Relaxed structures from a DFT study of SiF3 adsorbed on Si-terminated MnP-type RhSi(011) (axes b < a < c) precovered with 15.2 Si per nm²

They can include metastable forms and reference structures, such as a clean host or a free molecule. Learned potentials proposed many of the starting structures, and made any amorphous part.

A slab (F3Rh48Si73), relaxed in rev-vdW-DF2 with the first 48 atoms held:
124
Lattice="13.2151 0 0 -5.5688 11.9845 0 0 0 25" pbc="T T F"
Si 12.645 1.027 6
Si 5.431 1.414 6
Si 7.949 4.023 6
Si 0.735 4.41 6
Si 3.253 7.019 6
Si 9.255 7.406 6
Si -1.443 10.016 6
Si 4.559 10.403 6
Rh 10.353 0.718 6.726
Rh 1.421 2.201 6.726
Rh 5.657 3.714 6.726
Rh 9.94 5.197 6.726
Rh 0.961 6.71 6.726
Rh 5.244 8.194 6.726
Rh -3.735 9.707 6.726
Rh 0.548 11.19 6.726
Rh 3.475 0.243 6.992
Rh 7.711 1.756 6.992
Rh -1.221 3.239 6.992
Rh 3.015 4.752 6.992
Rh 7.298 6.235 6.992
Rh -1.681 7.748 6.992
Rh 2.602 9.231 6.992
Rh 6.838 10.744 6.992
Si 3.701 2.543 7.718
Si 9.702 2.93 7.718
Si -0.995 5.539 7.718
Si 5.006 5.926 7.718
Si 7.524 8.535 7.718
Si 0.31 8.922 7.718
Si 2.828 11.531 7.718
Si -4.386 11.918 7.718
Si 0.161 2.173 8.795
Si 6.162 2.559 8.795
Si 8.68 5.169 8.795
Si 1.466 5.556 8.795
Si 3.984 8.165 8.795
Si -3.23 8.552 8.795
Si -0.712 11.161 8.795
Si 5.289 11.548 8.795
Rh 6.848 0.35 9.521
Rh 11.084 1.863 9.521
Rh 2.152 3.346 9.521
Rh 6.388 4.859 9.521
Rh -2.544 6.343 9.521
Rh 1.692 7.856 9.521
Rh 5.975 9.339 9.521
Rh -3.004 10.852 9.521
Rh 4.227 1.403 9.837
Rh 8.439 2.924 9.807
Rh -0.473 4.398 9.778
Rh 3.758 5.91 9.774
Rh 8.049 7.399 9.796
Rh -0.946 8.915 9.805
Rh 3.365 10.406 9.765
Rh 7.587 11.919 9.783
Si 1.046 10.104 10.441
Si 9.08 0.743 10.47
Si 1.948 1.067 10.522
Si 4.431 3.707 10.501
Si 10.459 4.075 10.48
Si -0.295 6.696 10.52
Si 5.754 7.062 10.502
Si 8.251 9.718 10.458
Si 2.218 6.705 11.543
Si 5.646 0.387 11.635
Si 11.659 0.752 11.573
Si 0.947 3.37 11.577
Si 6.927 3.72 11.635
Si 9.431 6.34 11.599
Si 4.782 9.327 11.605
Si -2.454 9.789 11.65
Rh 2.446 9.023 12.132
Rh -1.353 3.094 12.324
Rh 2.943 4.577 12.326
Rh 7.099 6.051 12.342
Rh 6.787 10.51 12.299
Rh -1.764 7.527 12.384
Rh 8.802 8.507 12.441
Rh 4.112 11.492 12.407
Rh 3.304 0.093 12.544
Rh 7.638 1.537 12.546
Rh 9.182 4.047 12.533
Rh -0.181 10.052 12.545
Rh 0.654 1.105 12.587
Rh 4.945 2.568 12.612
Rh 0.288 5.558 12.593
Rh 4.471 7.121 12.604
Si -2.102 5.334 13.249
Si 10.022 1.772 13.278
Si 2.645 2.361 13.345
Si 5.225 4.88 13.342
Si 0.59 7.856 13.283
Si 6.539 8.256 13.325
Si -4.256 10.821 13.318
Si 1.895 11.125 13.325
Si 2.916 8.217 14.307
Si -0.794 1.9 14.437
Si 6.259 1.364 14.53
Si 1.776 4.499 14.493
Si -0.776 11.4 14.504
Si -0.55 4.196 14.724
Si 3.486 6.032 14.828
Si 7.086 6.116 14.779
Si -2.078 7.648 14.821
Si 6.635 10.376 14.764
Si 4.552 11.385 14.825
Si 8.977 4.76 14.884
Si 9.086 8.692 14.914
Si 2.629 0.342 14.956
Si 8.401 2.48 14.962
Si 4.751 2.97 15.19
Si -0.233 9.135 15.154
Si 2.615 10.228 15.473
Si 10.459 1.48 15.826
Si 2.513 2.572 15.881
Si -2.207 5.498 15.869
Si 6.942 8.224 15.897
Si -4.484 10.788 15.911
Si 5.318 5.094 15.998
Si 2.103 10.4 17.747
F 1.036 11.567 17.989
F 1.486 9.061 18.361
F 3.378 10.761 18.635

A slab (F3Rh48Si73), relaxed in rev-vdW-DF2 with the first 48 atoms held:
124
Lattice="13.2151 0 0 -5.5688 11.9845 0 0 0 25" pbc="T T F"
Si 12.645 1.027 6
Si 5.431 1.414 6
Si 7.949 4.023 6
Si 0.735 4.41 6
Si 3.253 7.019 6
Si 9.255 7.406 6
Si -1.443 10.016 6
Si 4.559 10.403 6
Rh 10.353 0.718 6.726
Rh 1.421 2.201 6.726
Rh 5.657 3.714 6.726
Rh 9.94 5.197 6.726
Rh 0.961 6.71 6.726
Rh 5.244 8.194 6.726
Rh -3.735 9.707 6.726
Rh 0.548 11.19 6.726
Rh 3.475 0.243 6.992
Rh 7.711 1.756 6.992
Rh -1.221 3.239 6.992
Rh 3.015 4.752 6.992
Rh 7.298 6.235 6.992
Rh -1.681 7.748 6.992
Rh 2.602 9.231 6.992
Rh 6.838 10.744 6.992
Si 3.701 2.543 7.718
Si 9.702 2.93 7.718
Si -0.995 5.539 7.718
Si 5.006 5.926 7.718
Si 7.524 8.535 7.718
Si 0.31 8.922 7.718
Si 2.828 11.531 7.718
Si -4.386 11.918 7.718
Si 0.161 2.173 8.795
Si 6.162 2.559 8.795
Si 8.68 5.169 8.795
Si 1.466 5.556 8.795
Si 3.984 8.165 8.795
Si -3.23 8.552 8.795
Si -0.712 11.161 8.795
Si 5.289 11.548 8.795
Rh 6.848 0.35 9.521
Rh 11.084 1.863 9.521
Rh 2.152 3.346 9.521
Rh 6.388 4.859 9.521
Rh -2.544 6.343 9.521
Rh 1.692 7.856 9.521
Rh 5.975 9.339 9.521
Rh -3.004 10.852 9.521
Rh 4.228 1.403 9.837
Rh 8.439 2.924 9.807
Rh -0.473 4.398 9.778
Rh 3.758 5.91 9.774
Rh 8.049 7.399 9.796
Rh -0.946 8.915 9.805
Rh 3.365 10.406 9.765
Rh 7.587 11.919 9.783
Si 1.046 10.104 10.441
Si 9.08 0.743 10.47
Si 1.949 1.067 10.523
Si 4.431 3.707 10.501
Si 10.46 4.075 10.48
Si -0.295 6.696 10.52
Si 5.754 7.062 10.502
Si 8.251 9.718 10.458
Si 2.218 6.705 11.543
Si 5.646 0.387 11.635
Si 11.66 0.752 11.573
Si 0.947 3.37 11.577
Si 6.926 3.72 11.635
Si 9.431 6.34 11.599
Si 4.782 9.328 11.605
Si -2.454 9.789 11.65
Rh 2.446 9.023 12.132
Rh -1.353 3.094 12.324
Rh 2.943 4.577 12.327
Rh 7.099 6.051 12.342
Rh 6.787 10.51 12.299
Rh -1.765 7.527 12.384
Rh 8.802 8.507 12.441
Rh 4.112 11.493 12.407
Rh 3.304 0.093 12.544
Rh 7.638 1.537 12.546
Rh 9.182 4.047 12.533
Rh -0.18 10.052 12.545
Rh 0.654 1.106 12.587
Rh 4.945 2.568 12.612
Rh 0.288 5.559 12.593
Rh 4.471 7.122 12.604
Si -2.102 5.334 13.249
Si 10.023 1.772 13.278
Si 2.645 2.361 13.345
Si 5.225 4.881 13.342
Si 0.59 7.856 13.283
Si 6.539 8.257 13.325
Si -4.256 10.821 13.318
Si 1.895 11.125 13.325
Si 2.916 8.219 14.307
Si -0.794 1.901 14.438
Si 6.259 1.364 14.53
Si 1.776 4.499 14.494
Si -0.776 11.399 14.504
Si -0.549 4.197 14.724
Si 3.486 6.033 14.828
Si 7.086 6.116 14.779
Si -2.078 7.648 14.821
Si 6.635 10.376 14.763
Si 4.553 11.386 14.826
Si 8.977 4.76 14.884
Si 9.086 8.692 14.914
Si 2.629 0.341 14.956
Si 8.401 2.48 14.961
Si 4.751 2.97 15.19
Si -0.233 9.134 15.155
Si 2.616 10.229 15.474
Si 10.46 1.481 15.826
Si 2.513 2.572 15.881
Si -2.207 5.498 15.869
Si 6.942 8.224 15.896
Si -4.484 10.788 15.911
Si 5.318 5.094 15.998
Si 2.096 10.389 17.746
F 0.99 11.517 17.992
F 1.528 9.028 18.358
F 3.359 10.795 18.634

A slab (F3Rh48Si73), relaxed in rev-vdW-DF2 with the first 48 atoms held:
124
Lattice="13.2151 0 0 -5.5688 11.9845 0 0 0 25" pbc="T T F"
Si 12.645 1.027 6
Si 5.431 1.414 6
Si 7.949 4.023 6
Si 0.735 4.41 6
Si 3.253 7.019 6
Si 9.255 7.406 6
Si -1.443 10.016 6
Si 4.559 10.403 6
Rh 10.353 0.718 6.726
Rh 1.421 2.201 6.726
Rh 5.657 3.714 6.726
Rh 9.94 5.197 6.726
Rh 0.961 6.71 6.726
Rh 5.244 8.194 6.726
Rh -3.735 9.707 6.726
Rh 0.548 11.19 6.726
Rh 3.475 0.243 6.992
Rh 7.711 1.756 6.992
Rh -1.221 3.239 6.992
Rh 3.015 4.752 6.992
Rh 7.298 6.235 6.992
Rh -1.681 7.748 6.992
Rh 2.602 9.231 6.992
Rh 6.838 10.744 6.992
Si 3.701 2.543 7.718
Si 9.702 2.93 7.718
Si -0.995 5.539 7.718
Si 5.006 5.926 7.718
Si 7.524 8.535 7.718
Si 0.31 8.922 7.718
Si 2.828 11.531 7.718
Si -4.386 11.918 7.718
Si 0.161 2.173 8.795
Si 6.162 2.559 8.795
Si 8.68 5.169 8.795
Si 1.466 5.556 8.795
Si 3.984 8.165 8.795
Si -3.23 8.552 8.795
Si -0.712 11.161 8.795
Si 5.289 11.548 8.795
Rh 6.848 0.35 9.521
Rh 11.084 1.863 9.521
Rh 2.152 3.346 9.521
Rh 6.388 4.859 9.521
Rh -2.544 6.343 9.521
Rh 1.692 7.856 9.521
Rh 5.975 9.339 9.521
Rh -3.004 10.852 9.521
Rh 4.228 1.407 9.842
Rh 8.444 2.92 9.818
Rh -0.476 4.399 9.779
Rh 3.761 5.915 9.779
Rh 8.055 7.406 9.818
Rh -0.945 8.915 9.817
Rh 3.361 10.412 9.779
Rh 7.585 11.917 9.794
Si 1.045 10.103 10.438
Si 9.09 0.73 10.511
Si 1.95 1.069 10.519
Si 4.436 3.71 10.501
Si 10.457 4.082 10.485
Si -0.295 6.696 10.531
Si 5.763 7.061 10.481
Si 8.264 9.719 10.473
Si 2.207 6.717 11.539
Si 5.658 0.415 11.624
Si 11.651 0.774 11.573
Si 0.949 3.388 11.574
Si 6.936 3.755 11.636
Si 9.448 6.375 11.62
Si 4.769 9.374 11.577
Si -2.453 9.796 11.649
Rh 2.449 9.033 12.141
Rh -1.345 3.106 12.338
Rh 2.945 4.585 12.324
Rh 6.783 10.541 12.33
Rh 7.118 6.067 12.39
Rh -1.747 7.549 12.427
Rh 9.199 4.072 12.55
Rh 8.801 8.542 12.503
Rh 4.115 11.531 12.514
Rh 3.321 0.11 12.553
Rh 0.659 1.119 12.581
Rh 7.655 1.574 12.553
Rh 4.955 2.584 12.623
Rh 0.298 5.577 12.617
Rh 4.474 7.121 12.566
Rh -0.174 10.062 12.552
Si 6.485 8.292 13.207
Si 1.853 11.197 13.248
Si 10.039 1.821 13.315
Si 2.648 2.376 13.342
Si 5.224 4.895 13.336
Si -2.083 5.347 13.266
Si 0.623 7.874 13.307
Si -4.222 10.86 13.316
Si 3.065 8.232 14.275
Si 6.272 1.389 14.53
Si -0.757 1.933 14.455
Si 1.797 4.522 14.491
Si -0.73 11.398 14.514
Si -0.517 4.224 14.745
Si 6.735 10.519 14.734
Si 3.504 6.046 14.85
Si 7.113 6.03 14.806
Si 9.037 4.755 14.913
Si -1.996 7.623 14.873
Si -3.979 8.764 14.944
Si 2.711 0.375 14.967
Si 8.409 2.498 14.991
Si 4.65 11.479 14.96
Si 4.753 2.973 15.195
Si -0.166 9.133 15.196
Si 2.69 10.294 15.321
Si 7.07 8.216 15.639
Si 10.5 1.599 15.88
Si 2.52 2.593 15.889
Si -2.163 5.488 15.932
Si -4.396 10.858 15.928
Si 5.317 5.082 16.026
F 4.488 8.256 17.672
Si 6.068 8.5 17.743
F 6.264 9.974 18.323
F 6.651 7.489 18.83

A slab (F3Rh48Si73), relaxed in rev-vdW-DF2 with the first 48 atoms held:
124
Lattice="13.2151 0 0 -5.5688 11.9845 0 0 0 25" pbc="T T F"
Si 12.645 1.027 6
Si 5.431 1.414 6
Si 7.949 4.023 6
Si 0.735 4.41 6
Si 3.253 7.019 6
Si 9.255 7.406 6
Si -1.443 10.016 6
Si 4.559 10.403 6
Rh 10.353 0.718 6.726
Rh 1.421 2.201 6.726
Rh 5.657 3.714 6.726
Rh 9.94 5.197 6.726
Rh 0.961 6.71 6.726
Rh 5.244 8.194 6.726
Rh -3.735 9.707 6.726
Rh 0.548 11.19 6.726
Rh 3.475 0.243 6.992
Rh 7.711 1.756 6.992
Rh -1.221 3.239 6.992
Rh 3.015 4.752 6.992
Rh 7.298 6.235 6.992
Rh -1.681 7.748 6.992
Rh 2.602 9.231 6.992
Rh 6.838 10.744 6.992
Si 3.701 2.543 7.718
Si 9.702 2.93 7.718
Si -0.995 5.539 7.718
Si 5.006 5.926 7.718
Si 7.524 8.535 7.718
Si 0.31 8.922 7.718
Si 2.828 11.531 7.718
Si -4.386 11.918 7.718
Si 0.161 2.173 8.795
Si 6.162 2.559 8.795
Si 8.68 5.169 8.795
Si 1.466 5.556 8.795
Si 3.984 8.165 8.795
Si -3.23 8.552 8.795
Si -0.712 11.161 8.795
Si 5.289 11.548 8.795
Rh 6.848 0.35 9.521
Rh 11.084 1.863 9.521
Rh 2.152 3.346 9.521
Rh 6.388 4.859 9.521
Rh -2.544 6.343 9.521
Rh 1.692 7.856 9.521
Rh 5.975 9.339 9.521
Rh -3.004 10.852 9.521
Rh 4.228 1.403 9.837
Rh 8.439 2.924 9.807
Rh -0.473 4.398 9.778
Rh 3.758 5.91 9.774
Rh 8.049 7.399 9.796
Rh -0.946 8.915 9.805
Rh 3.365 10.406 9.765
Rh 7.587 11.919 9.783
Si 1.046 10.104 10.441
Si 9.08 0.743 10.47
Si 1.949 1.067 10.523
Si 4.431 3.707 10.501
Si 10.46 4.075 10.48
Si -0.295 6.696 10.52
Si 5.754 7.062 10.502
Si 8.251 9.718 10.458
Si 2.218 6.705 11.543
Si 5.646 0.387 11.635
Si 11.66 0.752 11.573
Si 0.947 3.37 11.577
Si 6.927 3.72 11.634
Si 9.431 6.34 11.599
Si 4.782 9.327 11.605
Si -2.454 9.789 11.65
Rh 2.446 9.022 12.132
Rh -1.353 3.094 12.324
Rh 2.943 4.577 12.327
Rh 7.099 6.05 12.342
Rh 6.787 10.51 12.299
Rh -1.765 7.527 12.384
Rh 8.802 8.507 12.441
Rh 4.112 11.493 12.407
Rh 3.304 0.093 12.544
Rh 7.638 1.537 12.545
Rh 9.182 4.047 12.533
Rh -0.18 10.052 12.545
Rh 0.654 1.105 12.587
Rh 4.945 2.568 12.612
Rh 0.288 5.559 12.593
Rh 4.471 7.121 12.604
Si -2.102 5.334 13.25
Si 10.023 1.772 13.278
Si 2.645 2.361 13.345
Si 5.225 4.88 13.342
Si 0.59 7.856 13.284
Si 6.539 8.256 13.325
Si -4.256 10.821 13.318
Si 1.895 11.125 13.324
Si 2.918 8.217 14.306
Si -0.794 1.9 14.438
Si 6.26 1.364 14.53
Si 1.776 4.498 14.494
Si -0.775 11.4 14.504
Si -0.55 4.196 14.725
Si 3.486 6.031 14.828
Si 7.086 6.115 14.779
Si -2.077 7.649 14.821
Si 6.635 10.376 14.764
Si 4.552 11.384 14.825
Si 8.977 4.76 14.884
Si 9.086 8.691 14.914
Si 2.629 0.341 14.956
Si 8.402 2.48 14.962
Si 4.751 2.969 15.19
Si -0.232 9.135 15.155
Si 2.615 10.226 15.473
Si 10.459 1.479 15.826
Si 2.513 2.571 15.881
Si -2.207 5.498 15.869
Si 6.942 8.224 15.896
Si -4.483 10.787 15.911
Si 5.318 5.094 15.998
Si 2.121 10.399 17.75
F 1.082 11.588 18.004
F 1.481 9.072 18.364
F 3.412 10.728 18.629

A slab (F3Rh48Si73), relaxed in rev-vdW-DF2 with the first 48 atoms held:
124
Lattice="13.2151 0 0 -5.5688 11.9845 0 0 0 25" pbc="T T F"
Si 12.645 1.027 6
Si 5.431 1.414 6
Si 7.949 4.023 6
Si 0.735 4.41 6
Si 3.253 7.019 6
Si 9.255 7.406 6
Si -1.443 10.016 6
Si 4.559 10.403 6
Rh 10.353 0.718 6.726
Rh 1.421 2.201 6.726
Rh 5.657 3.714 6.726
Rh 9.94 5.197 6.726
Rh 0.961 6.71 6.726
Rh 5.244 8.194 6.726
Rh -3.735 9.707 6.726
Rh 0.548 11.19 6.726
Rh 3.475 0.243 6.992
Rh 7.711 1.756 6.992
Rh -1.221 3.239 6.992
Rh 3.015 4.752 6.992
Rh 7.298 6.235 6.992
Rh -1.681 7.748 6.992
Rh 2.602 9.231 6.992
Rh 6.838 10.744 6.992
Si 3.701 2.543 7.718
Si 9.702 2.93 7.718
Si -0.995 5.539 7.718
Si 5.006 5.926 7.718
Si 7.524 8.535 7.718
Si 0.31 8.922 7.718
Si 2.828 11.531 7.718
Si -4.386 11.918 7.718
Si 0.161 2.173 8.795
Si 6.162 2.559 8.795
Si 8.68 5.169 8.795
Si 1.466 5.556 8.795
Si 3.984 8.165 8.795
Si -3.23 8.552 8.795
Si -0.712 11.161 8.795
Si 5.289 11.548 8.795
Rh 6.848 0.35 9.521
Rh 11.084 1.863 9.521
Rh 2.152 3.346 9.521
Rh 6.388 4.859 9.521
Rh -2.544 6.343 9.521
Rh 1.692 7.856 9.521
Rh 5.975 9.339 9.521
Rh -3.004 10.852 9.521
Rh 4.228 1.407 9.842
Rh 8.444 2.92 9.818
Rh -0.476 4.399 9.779
Rh 3.761 5.915 9.779
Rh 8.055 7.406 9.818
Rh -0.945 8.915 9.817
Rh 3.361 10.412 9.779
Rh 7.585 11.917 9.794
Si 1.046 10.103 10.437
Si 9.091 0.73 10.51
Si 1.95 1.069 10.519
Si 4.437 3.71 10.5
Si 10.457 4.082 10.485
Si -0.295 6.696 10.531
Si 5.763 7.061 10.481
Si 8.264 9.719 10.473
Si 2.207 6.717 11.539
Si 5.658 0.415 11.624
Si 11.65 0.774 11.573
Si 0.948 3.388 11.574
Si 6.936 3.755 11.637
Si 9.447 6.375 11.621
Si 4.769 9.375 11.577
Si -2.453 9.796 11.649
Rh 2.448 9.032 12.141
Rh -1.345 3.106 12.338
Rh 2.945 4.585 12.323
Rh 6.783 10.541 12.33
Rh 7.118 6.067 12.391
Rh -1.747 7.549 12.427
Rh 8.801 8.542 12.503
Rh 4.115 11.531 12.514
Rh 3.321 0.11 12.553
Rh 0.66 1.119 12.581
Rh 7.654 1.574 12.553
Rh 4.955 2.584 12.623
Rh 9.199 4.072 12.55
Rh 0.297 5.577 12.617
Rh 4.474 7.121 12.566
Rh -0.174 10.062 12.552
Si 6.485 8.293 13.207
Si 1.853 11.197 13.247
Si 10.038 1.821 13.315
Si 2.647 2.376 13.342
Si 5.224 4.894 13.337
Si -2.083 5.347 13.267
Si 0.623 7.874 13.307
Si -4.222 10.86 13.315
Si 3.065 8.231 14.275
Si 6.273 1.389 14.53
Si -0.758 1.933 14.455
Si 1.797 4.523 14.489
Si -0.73 11.398 14.514
Si -0.517 4.224 14.746
Si 6.734 10.521 14.733
Si 7.111 6.031 14.806
Si 9.036 4.756 14.913
Si 3.504 6.046 14.851
Si -1.996 7.623 14.872
Si -3.979 8.764 14.944
Si 2.71 0.375 14.967
Si 8.41 2.499 14.991
Si 4.65 11.479 14.961
Si 4.753 2.973 15.194
Si -0.166 9.133 15.196
Si 2.69 10.295 15.32
Si 7.069 8.218 15.639
Si 10.5 1.599 15.881
Si 2.519 2.593 15.888
Si -2.164 5.489 15.932
Si -4.397 10.858 15.927
Si 5.317 5.081 16.027
F 4.487 8.247 17.675
Si 6.064 8.507 17.742
F 6.247 9.986 18.312
F 6.655 7.508 18.835
